Simulation summary

Crystal, Symmetry, Functional, Result
Sc3NiPt2In3, P-62m, DFT (r2SCAN), cell volume per atom 18.6 Å³ per atom
MgNiIn5, P4/mmm, DFT (r2SCAN), real part ε1 of the complex permittivity for 633 nm light -24; Im(ε) at 633 nm 26